First-principles data

Calculations on LaAlTa2O8 (I-4) with B3LYP yield a calculated band gap Eg of 4.97 eV.
Calculations on ScCu3P2 (P-3m1, trigonal) with HSE06 yield a calculated band gap Eg of 0.00 eV.
With r2SCAN0, we obtain for ferroelectric LiTaO3 (R3c) a calculated band gap Eg of 6.41 eV. As measured, it has a band gap of 4.6 eV.
Calculations on Pb2HfNbO6 (Fm-3m, cubic) with HSE12s+SOC yield a calculated band gap Eg of 0.00 eV.
Calculations on Al (R-3m, rhombohedral) with PBEsol yield a calculated band gap Eg of 0.00 eV. In the lab, Al (Fm-3m) shows a band gap of 0 eV (a metal, no gap).
Calculations on Sr4Pd3Sn (Pmm2, orthorhombic) (at the lattice parameters of Sr4Ag3Sn) with PBEsol yield a calculated band gap Eg of 0.00 eV.
Calculations on Sn6SiGe3 (Imm2, orthorhombic) (at 2 gigapascals) with HSE06 yield a calculated band gap Eg of 0.00 eV.
With LDA, we obtain for NpNi2Sn2 (I4/mmm, tetragonal) a calculated band gap Eg of 0.00 eV.
With vdW-DF3-opt2, we obtain for HfZrPtS6 (P3m1, trigonal) (at the lattice parameters of HfTiPtS6) a calculated band gap Eg of 0.25 eV.
With TASK, we obtain for Mg2HgZnSeTe3 (Pmm2, orthorhombic) a calculated band gap Eg of 2.10 eV.
With HSE06, we obtain for HfSn4Se10 (P-3m1) a calculated band gap Eg of 1.19 eV.
Calculations on Hf2SnS2Se4 (P3m1, trigonal) (at 2 gigapascals) with r2SCAN+D3(BJ) yield a calculated band gap Eg of 0.63 eV.